Simulation summary

Calculations on LaAuO2 (R-3m) with DD-PBE0 yield a calculated smallest direct gap of 4.217 eV.